First-principles data

Within HSE, IrNiCuAl3 (P4mm) is found to have a bulk modulus of 176 GPa.